DFT (r2SCAN) run on NbWGe2Si2 [P4mm, tetragonal], neutral Si vacancy defect (next to 1 Ge, 1 Nb, 4 Si and 4 W), periodic cell with 24 atoms finished: mean outward relaxation of the nearest neighbours around the defect = 0.004 Å, largest displacement magnitude among host-lattice atoms = 0.299 Å
WC run on BaSrCoVO6 [F-43m] finished: E_form = -2.32 eV/atom
DFT-PBEsol run on Zr2Ta2WC5 [Cm, monoclinic], substitutional Al impurity at the Zr site (site 2 of 2), 1 out of 6 finished: energy of substitution = 2.92 eV
vdW-DF-cx run on BaMg3 [Fm-3m, cubic] (remark: doubtful) finished: Fermi-surface average of vF = 3.200 10⁵ m/s
DFT (r2SCAN) run on Hf2Zr2S5Te3, substitutional As impurity at the S site (site 3 of 5) in a sheet, 1 out of 15 finished: cell length a = 3.731 Å, unit-cell edge length b = 13.18 Å, thickness t measured between outermost atomic centres = 3.968 Å, average of the 3 shortest interatomic distances from the doping site = 2.620 Å, per-atom area change ΔA/A0 = 0.227 %
DFT (LDA) run on Mg5S4Se(100) surface [I4/mmm, tetragonal], 7.4 Å thick finished: EA = 3.72 eV
hybrid DFT (HSE06) run on Rh3AuZn4 [Pmmm, orthorhombic], substitutional Ni impurity at the Au site, 1 out of 4 finished: density of states N(E) averaged over approximately EF ± 0.4 eV = 0.264 states/eV per atom
DFT-PBEsol run on CsCl-type AlY(110) surface, 10.1 Å thick finished: density of states N(E) averaged over approximately EF ± 0.2 eV = 0.593 states/eV per atom